clean TiN(100), reaction Ru(EtCp)2 → C14H17Ru* + H* (by C-H scission, on the surface's metal atoms; Ru(EtCp)2 = bis(ethylcyclopentadienyl)ruthenium) at a full inhibitor layer of p-toluidine (bound by toluidine → C7H8N* + ½ H2; 5.6 per nm²), simulation cell cross-section 1.78 nm² / optB88-vdW//r²SCAN+rVV10 (remark: not checked against measurements; a surface atom is drawn up, over an unknown barrier; from a constrained structure, not a true saddle; its electronic state is in doubt) / apparent barrier (transition state vs. separated reactants) 6.57 eV / E_a from the adsorbed state 7.32 eV / increase in TS energy caused by the inhibitor, relative to the uninhibited surface, each at its best site 6.36 eV
bare cubic TaN(100), distorted, reaction Hf(NMe2)4 → C8H23HfN4* + H* (by C-H scission, on the surface's metal atoms; Hf(NMe2)4 = tetrakis(dimethylamido)hafnium) at a full inhibitor layer of ethanol (bound by EtOH → C2H5O* + ½ H2; 7.8 per nm²), 1.54 nm² cell / optB88-vdW//r²SCAN+rVV10 (remark: not checked against measurements; from a constrained structure, not a true saddle; its electronic state is in doubt; the ideal slab's distortion is peculiar to this cell) / apparent barrier (transition state vs. separated reactants) 4.32 eV / E_a from the adsorbed state 5.10 eV / increase in TS energy caused by the inhibitor, relative to the uninhibited surface, each at its best site 7.27 eV
pristine Ru(0001), reaction Hf(NMe2)4 → C8H23HfN4* + H* (by C-H scission; Hf(NMe2)4 = tetrakis(dimethylamido)hafnium) at a full inhibitor layer of butylsilane (bound by SiH3(nBu) → SiC4H10* + H2; 6.3 per nm²), simulation cell cross-section 1.57 nm² / rev-vdW-DF2//r²SCAN+rVV10 (remark: not checked against measurements; a surface atom is drawn up, over an unknown barrier; from a constrained structure, not a true saddle; the inhibitors move aside, over an unknown barrier; the reference layer relaxed to a lower form) / apparent barrier (transition state vs. separated reactants) 6.91 eV / E_a from the adsorbed state 7.49 eV / increase in TS energy caused by the inhibitor, relative to the uninhibited surface, each at its best site 9.75 eV
AlN(0001), with NH2 on three in four of the top Al atoms and NH3 on the rest, carrying the product of N-H* + MoO2(acac)2 → N-MoO(OH)(acac)2*, reaction MoO(OH)(acac)2* + H2 → MoHO(acac)2* + H2O, 1.00 nm² cell / rev-vdW-DF2//r²SCAN+rVV10 (remark: not checked against measurements; the polar slab has an unscreened field; the precursor's own reaction is doubtful; the reference surface relaxed to a lower form) / apparent barrier (transition state vs. separated reactants) 1.66 eV / reaction energy from the separated reactants to the adsorbed products 0.22 eV / reaction energy between isolated reactants and isolated products 0.78 eV / E_des of the gaseous product 0.56 eV
amorphous SiO₂ bearing 4.1 fluorine atoms per square nanometer, reaction Mo(PhEt)2 → Mo(PhEt)* + PhEt (Mo(PhEt)2 = bis(ethylbenzene)molybdenum), simulation cell cross-section 1.45 nm² / HSE06-D3(BJ)//r²SCAN+rVV10 (remark: r2SCAN+rVV10 missed its lab check on barriers; a lower path may exist; a structure isn't fully relaxed; one patch of a glass that a learned potential made; the products lie above the transition state; the slab has a lower form) / apparent barrier (transition state vs. separated reactants) 1.37 eV
aminated m-HfO₂(001) with 3.8 bridging NH₂/nm² and 3.8 bridging OH/nm², reaction N-H* + MoCl5 → N-MoCl4* + HCl, simulation cell cross-section 1.06 nm² / optB88-vdW//r²SCAN+rVV10 (remark: r2SCAN+rVV10 missed its lab check on barriers; other bonds change too; the slab has a lower form) / apparent barrier (transition state vs. separated reactants) -0.84 eV
pristine W(110), reaction W(CO)6 → W(CO)5* + CO* at a full inhibitor layer of butanethiol (bound by BuSH → C4H9S* + ½ H2; 6.1 per nm²), less one molecule per cell,, simulation cell cross-section 1.48 nm² / optB88-vdW//r²SCAN+rVV10 (remark: not checked against measurements; a structure isn't fully relaxed; the reference layer relaxed to a lower form; the top may be a constrained point on the way into the layer; the true top may be higher) / apparent barrier (transition state vs. separated reactants) 2.19 eV / increase in TS energy caused by the inhibitor, relative to the uninhibited surface, each at its best site 6.43 eV
ZnO(0001) (wurtzite, hydroxylated, bridging OH 5.6/nm²), reaction Ru(tmm)(CO)3 → RuC7H6O3* (in which the surface's O-H bond parts; Ru(tmm)(CO)3 = tricarbonyl(trimethylenemethane)ruthenium) at a full inhibitor layer of (dimethylamino)trimethylsilane (bound by SiMe3(NMe2) + H* → SiC3H9* + C2H7N; 2.8 per nm²), simulation cell cross-section 1.44 nm² / optB88-vdW//r²SCAN+rVV10 (remark: not checked against measurements; the polar slab has an unscreened field) / apparent barrier (transition state vs. separated reactants) 1.36 eV / E_a from the adsorbed state 1.86 eV / reaction energy from the separated reactants to the adsorbed products 1.10 eV
hydroxylated rutile SnO₂(110), with 4.7 terminal OH and 4.7 bridging OH per nm², reaction O-H* + MoF6 → O-MoF5* + HF, simulation cell cross-section 1.29 nm² / ωB97M-V//r²SCAN+rVV10 (remark: r2SCAN+rVV10 missed its lab check on barriers; a lower path may exist; a proton moves first, over the path's highest saddle; other bonds change too; sensitive to the slab's thickness) / transition-state energy (relative to the separated reactants, after a proton's move) -0.96 eV
bare Mo(110), reaction Ru(cymene)(chd) → Ru(chd)* + cymene* (Ru(cymene)(chd) = (1,3-cyclohexadiene)(p-cymene)ruthenium), 1.12 nm² cell / rev-vdW-DF2//r²SCAN+rVV10 (remark: r2SCAN+rVV10 missed its lab check on barriers; a higher saddle may lie on the way; crowded by its periodic images) / apparent barrier (transition state vs. separated reactants) -2.39 eV
amorphous Al₂O₃ bearing 7.2 fluorine atoms per square nanometer, reaction Ru(tmm)(CO)3 → Ru(tmm)(CO)2* + CO (Ru(tmm)(CO)3 = tricarbonyl(trimethylenemethane)ruthenium) at a full inhibitor layer of aniline (bound by aniline → aniline*; 0.9 per nm²), simulation cell cross-section 1.11 nm² / r²SCAN+rVV10 (remark: not checked against measurements; an unconfirmed saddle; one patch of a glass that a learned potential made; the slab has a lower form) / apparent barrier (transition state vs. separated reactants) 1.11 eV / E_a from the adsorbed state 1.85 eV / increase in TS energy caused by the inhibitor, relative to the uninhibited surface, each at its best site 0.62 eV
La₂O₃(0001) (hexagonal, hydroxylated, 10.0 OH/nm²), reaction Ru(tmm)(CO)3 → RuC7H6O3* (in which the surface's O-H bond parts; Ru(tmm)(CO)3 = tricarbonyl(trimethylenemethane)ruthenium) at a full inhibitor layer of butanethiol (bound by BuSH + OH* → C4H9S* + H2O; 5.8 per nm²), less one molecule per cell,, simulation cell cross-section 1.20 nm² / r²SCAN+rVV10 (remark: not checked against measurements; a higher saddle may lie on the way; an unconfirmed saddle; the slab has a lower form; the surface has many forms, and lower ones may exist) / apparent barrier (transition state vs. separated reactants) 1.70 eV / E_a from the adsorbed state 2.33 eV / increase in TS energy caused by the inhibitor, relative to the uninhibited surface, each at its best site 1.88 eV
a-WO₃ (4.1 OH nm⁻²), modelling the native oxide of tungsten, bearing the surface product of O-H* + MoOCl₄ → O-MoOCl₃* + HCl, reaction MoOCl3* + H2 → MoHCl3(OH)*, simulation cell cross-section 1.46 nm² / ωB97M-V//r²SCAN+rVV10 (remark: not checked against measurements; one patch of a glass that a learned potential made; the precursor's own reaction is doubtful) / apparent barrier (transition state vs. separated reactants) 2.19 eV / reaction energy from the separated reactants to the adsorbed products 0.31 eV
hydroxylated monoclinic ZrO2(-111), with 4.5 bridging OH per nm², carrying the product of O-H* + Ru(dmpd)2 → O-Ru(dmpd)* + Hdmpd, reaction Ru(dmpd)* + H2 → RuH* + Hdmpd, simulation cell cross-section 1.33 nm² / HSE06-D3(BJ)//r²SCAN+rVV10 (remark: not checked against measurements; the precursor's own reaction is doubtful) / apparent barrier (transition state vs. separated reactants) 0.44 eV / reaction energy from the separated reactants to the adsorbed products 0.05 eV / reaction energy including product desorption, relative to the separated reactants, with the surface annealed 3.04 eV
bare Cu(111), reaction [C3H4F3S]* + HfCl4 → Cl* + [C3H4F3S]HfCl3 at a full inhibitor layer of CF3C2H4SH (bound by CF3C2H4SH → C3H4SF3* + ½ H2; 6.1 per nm²), less one molecule per cell,, 1.48 nm² cell / rev-vdW-DF2//r²SCAN+rVV10 (remark: not checked against measurements; from a constrained structure, not a true saddle; the reference layer relaxed to a lower form) / apparent barrier (transition state vs. separated reactants) 1.97 eV / E_a from the adsorbed state 2.32 eV
Si₀.₅Ge₀.₅(100) whose mixed Si-Ge dimers bear OH on Si and H on Ge, on alternating sides of the row, reaction O-[C3H9Si]* + Ru(EtCp)2 → O-Ru(EtCp)* + [C3H9Si]EtCp (Ru(EtCp)2 = bis(ethylcyclopentadienyl)ruthenium) at a full inhibitor layer of (dimethylamino)trimethylsilane (bound by SiMe3(NMe2) + H* → SiC3H9* + C2H7N; 3.3 per nm²), simulation cell cross-section 1.22 nm² / HSE06-D3(BJ)//r²SCAN+rVV10 (remark: not checked against measurements; from a constrained structure, not a true saddle; one random arrangement of the alloy) / apparent barrier (transition state vs. separated reactants) 6.31 eV / E_a from the adsorbed state 6.89 eV
Ru(0001) surface covered by disordered RuO₂ with 3.8 OH/nm² (Ru native-oxide model), reaction HfCpCl3 → Hf(C5H5)Cl2* + Cl* (HfCpCl3 = trichloro(cyclopentadienyl)hafnium), simulation cell cross-section 1.57 nm² / RPBE//r²SCAN+rVV10 (remark: r2SCAN+rVV10 missed its lab check on barriers; an unconfirmed saddle; its electronic state is in doubt; one patch of a glass that a learned potential made) / apparent barrier (transition state vs. separated reactants) 0.65 eV
amorphous Si3N4 with 4.3 NH2 and 4.3 NH per nm², reaction Ru(tmm)(CO)3 → Ru(tmm)(CO)2* + CO (Ru(tmm)(CO)3 = tricarbonyl(trimethylenemethane)ruthenium) at a full inhibitor layer of octylphosphonic acid (bound by OctPO3H2 + NH2* → PC8H18O3* + NH3; 4.3 per nm²), less one molecule per cell,, 1.16 nm² cell / ωB97M-V//r²SCAN+rVV10 (remark: not checked against measurements; a lower path may exist; a structure isn't fully relaxed; energies may be too low, as the slab itself rearranged; from a constrained structure, not a true saddle; its edge-sharing tetrahedra may be unusually reactive; one patch of a glass that a learned potential made; the reference layer relaxed to a lower form; the slab has a lower form) / apparent barrier (transition state vs. separated reactants) 5.78 eV / E_a from the adsorbed state 6.56 eV / increase in TS energy caused by the inhibitor, relative to the uninhibited surface, each at its best site 4.93 eV
bare Pt(111), reaction Ru(tmm)(CO)3 → Ru(tmm)(CO)2* + CO* (Ru(tmm)(CO)3 = tricarbonyl(trimethylenemethane)ruthenium) at a full inhibitor layer of 3-hexyne (bound by hexyne → C6H9* + ½ H2; 3.0 per nm²), 1.67 nm² cell / rev-vdW-DF2//r²SCAN+rVV10 (remark: not checked against measurements; a higher saddle may lie on the way; a surface atom is drawn up, over an unknown barrier; an unconfirmed saddle; the inhibitors move aside, over an unknown barrier) / apparent barrier (transition state vs. separated reactants) 2.29 eV / E_a from the adsorbed state 2.84 eV / increase in TS energy caused by the inhibitor, relative to the uninhibited surface, each at its best site 5.29 eV
pristine Co(0001), reaction [C4H9S]* + MoCl5 → Cl* + [C4H9S]MoCl4 at a full inhibitor layer of butanethiol (bound by BuSH → C4H9S* + ½ H2; 6.1 per nm²), simulation cell cross-section 1.47 nm² / optB88-vdW//r²SCAN+rVV10 (remark: not checked against measurements; a higher saddle may lie on the way; an inhibitor lifts off the surface, over an unknown barrier; from a constrained structure, not a true saddle; includes a rearrangement of the surface; the top may be a constrained point on the way into the layer) / apparent barrier (transition state vs. separated reactants) 1.66 eV
wz-CoO(0001) with 5.7 bridging OH nm⁻², as a model of the native oxide on cobalt, reaction O-[C3H9Si]* + HfCl4 → O-HfCl3* + [C3H9Si]Cl at a full inhibitor layer of (dimethylamino)trimethylsilane (bound by SiMe3(NMe2) + H* → SiC3H9* + C2H7N; 2.8 per nm²), simulation cell cross-section 1.40 nm² / HSE06-D3(BJ)//r²SCAN+rVV10 (remark: not checked against measurements) / apparent barrier (transition state vs. separated reactants) 0.50 eV / E_a from the adsorbed state 0.94 eV